{"formula": "TiHfNbC3", "sg": "P3m1", "case": "Zr substituting for Hf, 11.1% Zr", "xc": "DFT-PBE", "unit-cell parameter a [Å]": 3.181, "lattice constant c [Å]": 7.767, "avg. dopant–NN distance (6 neighbors) [Å]": 2.302, "relative change in volume per atom [%]": 0.137}
{"formula": "2H-MoSe2", "sg": "P63/mmc", "case": "Fe-on-Mo substitution, substitution level 1/8", "xc": "PBE+D3(BJ)", "unit-cell parameter a [Å]": 3.280, "lattice constant c [Å]": 12.66, "avg. dopant–NN distance (6 neighbors) [Å]": 2.454, "relative change in volume per atom [%]": -0.348}
{"formula": "wurtzite MgTe", "case": "Cu-on-Mg substitution, substitution level 1/18", "xc": "DFT-PBE", "unit-cell parameter a [Å]": 4.581, "lattice constant c [Å]": 7.483, "avg. dopant–NN distance (4 neighbors) [Å]": 2.642, "relative change in volume per atom [%]": -1.343}
{"formula": "rhombohedral Ru4Ge3Si", "sg": "R3", "xc": "DFT-PBEsol", "unit-cell parameter a [Å]": 6.813, "lattice constant c [Å]": 8.238}